DFT results

beta-Si3N4, complex formed by the N vacancy and H at an interstitial site, charge -1, spin 1/2, on the N site with 3 Si at a mean 1.74 Å, about C1 symmetry, nucleus: N with 3 Si at 1.73 to 1.77 Å, 1.77 Å from the atom with the most spin; PBEsol on HSE06 geometries (remark: this charge is never the stable one); isotropic ¹⁴N hfcc: 34.0 MHz; nitrogen-14 anisotropic hyperfine parameter (A∥ − a)/2: 2.45 MHz; ¹⁴N NQCC: -2.07 MHz; site spin magnetisation (Voronoi-cell integration): 0.064 electrons